First-principles data

Formula	Space group	Theory	Plasma frequency [eV]	Rms Fermi velocity [×10⁵ m/s]	Resistivity times mean free path [×10⁻¹⁶ Ω m²]	Lowest plasma frequency [eV]	Highest plasma frequency [eV]	Resistivity times mean free path along best axis [×10⁻¹⁶ Ω m²]
Cu10 La1 Sc1	#47	r2SCAN meta-GGA	4.69	4.91	12.0	3.64	6.30	7.56